1. α-cristobalite SiO2(101) surface with 4.9 single silanol groups per nm², O atom (in a molecule with no bond to the surface; bonded to H and C; accepting an H bond from O, donating an H bond to O) of intact adsorbed 2,2,6,6-tetramethyl-3,5-heptanedione (enol), coverage 0.61 per nm²: r²SCAN ΔSCF on r²SCAN+rVV10 geometries (remark: its lab check passed, but had no case like this) O 1s XPS binding energy referred to the vacuum level of the surface before adsorption and calibrated to a single measured peak 539.05 eV, O 1s core-level shift with respect to the substrate line 1.08 eV, initial-state contribution to the O 1s core-level shift relative to the substrate peak 1.30 eV, final-state (screening) contribution to the O 1s binding energy shift from the substrate line -0.22 eV
2. cleavage of the Si–Cl bond by water, assisted by HF, in the Si(SiH3)3–Cl cluster model of halogen-etched silicon in aqueous solution, 3 further explicit waters, etchant at 1 mol/L, an alternative to the lowest path found, direct path with no adduct: DLPNO-CCSD(T)/CBS//B3LYP-D4 plus ωB97M-V/SMD solvation (remark: this method missed its lab check) maximum Gibbs energy rise from the reactants or any minimum to a later transition state at 25 °C 56.7 kJ mol⁻¹
3. dimer-reconstructed Si(100)-(2×1) surface with each dimer atom capped by one F, etch step (*Si)SiF3 + F(g) → *Si• + SiF4(g) (F• breaking the last Si-Si back bond; once the site has reacted with 2 F2), 1.18 nm² cell: rev-vdW-DF2//r²SCAN+rVV10 (remark: not checked against measurements) energy of the separated products relative to the separated reactants -4.55 eV
4. aqueous cleavage of the Si-O bond of Si(OH)3-OB(OH)3⁻ (a cluster model of borosilicate glass) by acid hydrolysis with H3O⁺, 3 further explicit waters, etchant at 1 mol/L, associative path: LC-ωPBE-D3(BJ)/SMD//B3LYP-D4 (remark: this method missed its lab check; the change with temperature is unreliable) lg(k/s⁻¹) per bond from Eyring theory at 80 °C and c(etchant) = 1 mol/L 3.6, lg(k/s⁻¹) per bond from Eyring theory at 160 °C and c(etchant) = 1 mol/L 3.5
5. amorphous Ga-Zn mixed oxide with a molar Ga-to-Zn ratio of 1:5, Zn atom (bonded to 4 O; 3.22 Å from the defect) at an O vacancy (charge 0; the missing O was bonded to 1 Ga and 2 Zn; nearest metals Ga at 1.6 Å, Zn at 1.6 Å, Zn at 1.7 Å, Zn at 3.2 Å and Ga at 3.3 Å): LAK on r²SCAN geometries (remark: such values missed their lab check; a learned potential made the glass) C_Q(⁶⁷Zn) 28.4 MHz
6. tetragonal (P42/nmc) Hf0.5Zr0.5O2 with Y on 12.5% of the cation sites, Ce on 6.25% of the cation sites and compensating vacancies on 3.12% of the O sites, stress-free, one quasi-random Hf13Zr13Y4Ce2O62 cell: r²SCAN+rVV10 (remark: the tetragonal cell is distorted, and is tetragonal only on average; nearer to cubic than to tetragonal) CN_eff(Ce) 7.1, mean interatomic distance from Ce to its bonded neighbors 2.297 Å, CN_eff(O) 3.5, mean interatomic distance from O to its bonded neighbors 2.174 Å
7. amorphous-phase AlOF, reaction Al* + 3 F* + 2 CO(g) → Al vacancy + AlF3(CO)2(g) at a top Al atom (originally bonded to 4 F and 2 O), in a rebuilt form of the surface, 1.39 nm² cell: RPBE//r²SCAN+rVV10 (remark: not checked against measurements; one site of one small amorphous model) overall reaction energy per removed atom 2.33 eV
8. amorphous InGaZnO4 of low density (5.53 g/cm³), O atom (bonded to 1 Ga and 2 Zn; 3.65 Å from the defect) at interstitial H (charge +1; as a hydroxyl; nearest metals In at 2.5 Å, Zn at 2.6 Å, In at 2.6 Å, Zn at 2.7 Å and Ga at 2.9 Å): r²SCAN (remark: not checked against measurements; a learned potential made the glass; includes a lasting rearrangement of the glass; without the cell's charged background, about 0.2 eV higher per unit of positive charge; with the core hole its sign may differ) ΔEB(O 1s, initial state) with respect to the pristine-film O average -0.11 eV, ΔEB(O 1s, initial state) with respect to the same site in the defect-free cell -0.04 eV
9. bare Ru(0001), C atom (bonded to 2 H, C and S) of intact adsorbed BuSH, coverage 0.99 per nm²: r²SCAN on r²SCAN+rVV10 geometries (remark: at best metastable, as a reacted form is lower) Bader atomic charge q(C) in the electronic ground state -0.10 e, Bader atomic charge q(C) in the core-hole final state, hole charge counted -1.08 e, adsorbate Bader electron gain in the core-hole state (overstates charge transfer) 0.68
10. Nb [Im-3m], in shear on (123) along [11-1], other stresses relaxed: r²SCAN (remark: the structure may change to another form before the highest stress) d_min(Nb–Nb) at peak stress (neighbor pairs of the unstrained lattice) 2.73 Å, d_max(Nb–Nb) at peak stress over the neighbour pairs of the undeformed lattice 3.58 Å
11. intermediate of the gas-phase ligand exchange Pt(CH3)2(cod) + Si2H6 → PtH(CH3)(cod) + CH3SiH2SiH3, singlet, whose only reacting bonds are the old Pt-C and the new Pt-H; cod: 1,5-cyclooctadiene: ωB97X-D3(BJ) Si–C distance (bond formed in the reaction) 3.01 Å, Mayer bond order for the silicon–carbon bond established in the course of the reaction 0.06
12. Sn-doped 4H-SiC (P6₃mc, 1.3×10²¹ cm⁻³, 2.78% of C sites substituted), periodic array of neutral dopants, site beside 4 Si (hexagonal), at the undoped r2SCAN lattice, site symmetry 3m, no spin-orbit coupling: r²SCAN (remark: not checked against measurements; another form is close in energy, and other methods may prefer it; the valence band edge is ill-defined) computed mean energy of the second-lowest impurity band in the gap (above the valence band edge) 0.68 eV, computed bottom of the second-lowest impurity band in the gap (above the valence band edge) 0.47 eV, computed top of the second-lowest impurity band in the gap (above the valence band edge) 1.35 eV, filling of the second-lowest impurity band in the gap 100 %, share on Sn of the second-lowest impurity band in the gap 33 %, share on Sn's neighbors of the second-lowest impurity band in the gap 20 %
13. wurtzite GaN with 50% Sc on the cation sublattice, (0001) film at -3% biaxial strain, one quasi-random Ga24Sc24N48 cell, single domain: r²SCAN (remark: the same calculation in r2SCAN+rVV10 missed its lab check) d33,f (clamped film, out-of-plane) 5.09 pm/V
14. amorphous InGaZnO_x (In/Ga/Zn molar ratio 4/2/3), O atom (neighbours Ga at 1.84 Å (which has 4 O), Zn at 1.91 Å (4 O), In at 2.16 Å (5 O); 3.35 Å from the defect) at interstitial H (charge -1; as H on metal; nearest metals In at 1.8 Å, Zn at 2.3 Å, In at 2.8 Å, Zn at 3.0 Å and Zn at 3.1 Å): r²SCAN ΔSCF (remark: not checked against measurements; a learned potential made the glass; usually not the lowest form at this charge; without the cell's charged background, about 0.2 eV higher per unit of positive charge) oxygen 1s core-level binding energy minus its mean value in the film without defects 0.58 eV
15. gaseous MgCl(SH)⁻, doublet, anion of: chloro(sulfanyl)magnesium: ωB97X-D3(BJ) Mg–Cl interatomic distance 2.310 Å, Mg–S interatomic distance 2.389 Å, ∠Cl–Mg–S 114 °
16. monoclinic HfO2, pair made of fluorine substituting for oxygen and a hydrogen interstitial, charge -1, spin 1/2, on the O site with 3 Hf at a mean 2.08 Å, about C1 symmetry, nucleus: Hf with 7 O at 2.05 to 2.22 Å, 4.08 Å from the atom with the most spin: PBEsol on HSE06 geometries (remark: this charge is never the stable one) N↑ − N↓ in the atom's Voronoi cell 0.028 electrons
17. loss of I⁻ from GaI2 on gas-phase electron attachment to leave neutral GaI: ωB97M-V//ωB97X-D3(BJ) (remark: not checked against measurements) Eth (thermochemical, 0 K) -2.00 eV
18. bcc Mo(110) / 1 atomic plane of bcc Ta(110) / bcc Mo(110) junction, listed from the bottom up, strained by up to 3.1%, close-packed rows parallel: RPBE (remark: the same calculation in r2SCAN missed its lab check; an idealized interface) adhesion energy of the Ta/upper Mo interface 5.32 J/m^2
19. polar orthorhombic (Pca21) ZrO2 with Sc on 6.25% of the cation sites and F on 3.12% of the anion sites, stress-free, one quasi-random Zr30Sc2O62F2 cell: r²SCAN+rVV10 (remark: not checked against measurements) lattice parameter a 5.267 Å, b-axis lattice parameter 5.058 Å, c-axis length 5.087 Å
20. P42/nmc-phase Hf0.5Zr0.5O2 with 12.5% Nb cation substitution compensated by vacancies on 3.12% of the cation sites, stress-free, one quasi-random Zr14Hf13Nb4O64 cell: LDA (remark: not checked against measurements; the tetragonal cell is distorted, and is tetragonal only on average) ε∞ (mean) 5.57
21. single gas-phase pair of neutral He and Sb atoms, lowest electronic state found, classical scattering by the repulsive part of the potential, by centre-of-mass energy: scalar-relativistic Hartree-Fock (remark: not checked against measurements) diffusion cross section at 100 eV 1.85 Å², diffusion cross section at 300 eV 0.906 Å², diffusion cross section at 1000 eV 0.364 Å², diffusion cross section at 3000 eV 0.135 Å²
22. the gas-phase dissociative ionization e⁻ + GeH2(tBu) → GeH(tBu) + H⁺ + 2 e⁻: B2GP-PLYP-D3(BJ)//ωB97X-D3(BJ) (remark: not checked against measurements) Eth (thermochemical, 0 K) 15.96 eV
23. surface reaction CHNH_ads → CNH_ads + H_ads on Ti5Si3(0001), Si/Ti termination: r²SCAN+rVV10//rev-vdW-DF2 (remark: the same calculation in rev-vdW-DF2 missed its lab check; run without spin, with rev-vdW-DF2's change with spin added; the program warned about an electronic state; the barrier may be too low, as DFT didn't follow the whole path) intrinsic activation energy of the surface step, from the adsorbed reactant 1.14 eV
24. surface step MoO2Cl2* + Zn* → MoO2Cl* + ZnCl* on an Mo(110) slab carrying 14.3 preadsorbed Zn atoms per nm², 1.12 nm² cell: RPBE//rev-vdW-DF2 (remark: the barrier may be too low, as DFT didn't follow the whole path; DFT didn't follow the whole path) Ea relative to separately adsorbed reactants 0.11 eV
25. gas-phase reaction Al(OEt)3 + H2S → Al(OEt)2(SH) + EtOH: r²SCAN-D4//PBE0-D3(BJ) (remark: not checked against measurements; the saddle lies below the separated products; the reactants first form a complex; the barrier from the reactants' complex may be much higher) one-step barrier height in enthalpy at 298 K with respect to the free reactants -39.6 kJ mol⁻¹
26. ZrO2:Sn (25 cat%) in the monoclinic P21/c phase, stress-free, one quasi-random Zr24Sn8O64 cell: LDA (remark: not checked against measurements) shortest cell edge in the pseudocubic setting 5.096 Å, intermediate pseudo-cubic cell parameter 5.127 Å, largest of the three pseudocubic cell lengths 5.300 Å
27. gaseous Cu(acac)(SMe2), name: (acetylacetonato)(dimethyl sulfide)copper: binary-encounter-Bethe (BEB) theory on Hartree-Fock orbitals with an ωB97M-V threshold (remark: not checked against measurements; its ionization threshold is unsure; Hartree-Fock's electronic state may differ from DFT's) electron-impact TICS at 50 eV 22.5 Å², electron-impact TICS at 70 eV 24.7 Å², electron-impact TICS at 100 eV 25.0 Å², electron-impact TICS at 200 eV 21.3 Å², electron-impact TICS at 500 eV 13.3 Å², electron-impact TICS at 1000 eV 8.35 Å²
28. the gas-phase reaction Al(CH2CHCH2)(N(CH3)2)2 → Al(CH2CHCH)(N(CH3)2) + HN(CH3)2: r²SCAN+rVV10//PBE0-D3(BJ) (remark: the same calculation in ωB97M-V missed its lab check on main-group barriers; the saddle lies below the separated products) activation enthalpy at 298 K (one step) 137.1 kJ mol⁻¹
29. the aqueous cleavage of the Si-Si bond of Si(OH)3-SiH3 (a cluster model of silicon) by OH⁻, 1 further explicit water, etchant at 1 mol/L, associative path: ωB97M-V/SMD//B3LYP-D4 (remark: this method missed its lab check; with so few waters the separated reactants lie too high, so the etchant seems too reactive) Eel(reactant complex) − Eel(separated reactants) -86.5 kJ mol⁻¹, electronic energy of the first transition state (Si–O bond formation with hydrogen transfer) with respect to the isolated reactants -44.3 kJ mol⁻¹, electronic energy change from the separated reactants to the first intermediate (adduct) -76.8 kJ mol⁻¹, electronic energy of the second transition state (Si–Si bond breaking) with respect to the isolated reactants -68.1 kJ mol⁻¹, Eel(INT2, bond cleaved, new group on the center) − Eel(separated reactants) -100.8 kJ mol⁻¹, electronic energy of TS3 (H transfer) relative to the separated reactants -78.4 kJ mol⁻¹
30. gaseous CoCl2(NHMe2): r²SCAN-D4//PBE0-D3(BJ) energy of the broken-symmetry doublet relative to the quartet 47.2 kJ mol⁻¹
31. gas-phase dissociation Sc(vinyl)Cl2⁺ (rearranged) → ScCl2⁺ + C2H3: ωB97M-V//ωB97X-D3(BJ) (remark: not checked against measurements) dissociation energy (T = 0 K) 1.58 eV
32. monoclinic ZrO2, space group P21/c, doped with gallium (6.25% of cation sites) and containing 1.56% compensating oxygen vacancies, stress-free, one quasi-random Zr30Ga2O63 cell: LDA (remark: not checked against measurements) ε∞ (mean) 5.22